Simulation summary

crystal  symmetry  method  result  expt.
CuPt-ordered Ga2AsP  R3m  r2SCAN  elastic constant (C11) 158 GPa; elastic constant (C12) 45.0 GPa; elastic constant (C13) 35.3 GPa; elastic constant (C33) 169 GPa; elastic constant (C44) 46.6 GPa; elastic constant (C14) -13.7 GPa  -
cadmium metavanadate  C2/m  HSE06  computed band gap 4.15 eV  -
VPdCu  P4/nmm  r2SCAN  resistivity times mean free path along worst axis 15.0 ×10⁻¹⁶ Ω m²; spin polarisation of current 9 %  -
CsTa2S4  Pnnm  r2SCAN+rVV10  mean Bader charge (Cs) 0.82 e; mean Bader charge (Ta) 1.77 e; mean Bader charge (S) -1.09 e  -
TaFeCoGa  F-43m  r2SCAN  log moment slope with log volume 2.24; hydrostatic bulk modulus 194 GPa  -
RbCaGaF6  Imma  r2SCAN  mean electron mass 0.57 m_e  -
copper(II) arsenate  P-1  r2SCAN shifted to the HSE06 gap  refractive index at 589 nm (at 48° from a) 1.85; refractive index at 589 nm (at 34° from c) 1.93; refractive index at 589 nm (at 43° from a) 2.08  -
CrFe5Ni6  C2/m  r2SCAN  magnetisation 1.28 T; spin polarisation at Fermi level -36 %  -
TiMnRhGa  I-4m2  r2SCAN  computed band gap 0.18 eV  -
Mg5Rh6Sb  Immm  r2SCAN  states at the Fermi level 0.30 per eV per atom  -
cesium iodide  Fm-3m  r2SCAN+rVV10  bulk modulus 11 GPa  CsI (Pm-3m): bulk modulus = 12.2 GPa
Sc2Ru3Ga3  Pmmm  r2SCAN  plasma frequency 3.58 eV; rms Fermi velocity 4.10 ×10⁵ m/s; resistivity times mean free path 17.6 ×10⁻¹⁶ Ω m²; lowest plasma frequency 3.48 eV; highest plasma frequency 3.70 eV; resistivity times mean free path along best axis 15.7 ×10⁻¹⁶ Ω m²  -